Computed values

Task: estimate the r²SCAN result for Ga2TaSbO8 (Imm2, #44).
Answer: heat of formation -2.21 eV atom⁻¹

Measurements on K2TiO3 (Cmcm) find a formation enthalpy of -1610 kJ/mol.
Q: What does r²SCAN give for potassium metatitanate (K2TiO3) (Cc, #9)?
A: The heat of formation is -2.62 eV atom⁻¹.

Task: estimate the r²SCAN result for Ba25SnF54 (P1, #1).
Answer: heat of formation -4.07 eV atom⁻¹

Q: What does r²SCAN+rVV10 give for K2CuZnAlTe4 (I222)?
A: The heat of formation is -0.75 eV atom⁻¹.

Task: estimate the r²SCAN result for Ti3Re23Si3 (R3m, #160).
Answer: heat of formation -0.21 eV atom⁻¹

Q: What does r²SCAN give for AgTi3Te6 (P-31m, #162)?
A: The heat of formation is -0.71 eV atom⁻¹.

Q: What does r²SCAN give for beta-silver orthovanadate?
A: The heat of formation is -1.20 eV atom⁻¹.

Q: What does r²SCAN+U give for Mo3O8 (P21/m, #11)?
A: The heat of formation is -1.90 eV atom⁻¹.

Task: estimate the r²SCAN result for Cu11Hg4Ge5Te20 (I-42m, #121).
Answer: heat of formation -0.14 eV atom⁻¹

Task: estimate the r²SCAN result for SrPbAlTaO6 (F-43m).
Answer: heat of formation -2.90 eV atom⁻¹

Q: What does r²SCAN give for TlSrHfSbO6 (F-43m, #216)?
A: The heat of formation is -2.48 eV atom⁻¹.

When Al2S3 (P61) is measured, the formation enthalpy is -172.9 kcal/mol (298 K, combustion microbomb calorimetry).
Q: What does vdW-DF3-opt2 give for Al2S3 (P31c)?
A: The heat of formation is -1.14 eV atom⁻¹.

Q: What does r²SCAN+U give for Mn3Si2O(PO4)6 (R-3c, #167)?
A: The heat of formation is -2.38 eV atom⁻¹.

Task: estimate the HSE result for ordered AgAlTe0.5S1.5 (C2, #5).
Answer: heat of formation -0.78 eV atom⁻¹

Q: What does r²SCAN+rVV10 give for K12Hg2BiTe5 (R-3m, #166)?
A: The heat of formation is -0.99 eV atom⁻¹.

Task: estimate the r²SCAN result for Ti2W2AlC3 (P63/mmc, #194).
Answer: heat of formation -0.47 eV atom⁻¹

Task: estimate the r²SCAN result for RbNaTl2V2O7 (P3).
Answer: heat of formation -2.17 eV atom⁻¹

Task: estimate the r²SCAN+U+rVV10 result for V2Si2O8(OH)2·H2O (P-1).
Answer: heat of formation -2.08 eV atom⁻¹

Task: estimate the r²SCAN result for TaWCN (Pmm2, #25).
Answer: heat of formation -0.72 eV atom⁻¹

Q: What does r²SCAN give for ReIr3Al5 (Cmmm, #65)?
A: The heat of formation is -0.81 eV atom⁻¹.

Task: estimate the r²SCAN result for VMo6Se8 (P1, #1).
Answer: heat of formation -0.64 eV atom⁻¹

Task: estimate the r²SCAN result for CaSi4O9 (C2/m, #12).
Answer: heat of formation -3.05 eV atom⁻¹

Task: estimate the vdW-DF3-opt2 result for Nb2SiS4F3 (Cm).
Answer: heat of formation -1.87 eV atom⁻¹

Q: What does r²SCANh give for LiAc2AgO4 (P4/mmm, #123)?
A: The heat of formation is -2.60 eV atom⁻¹.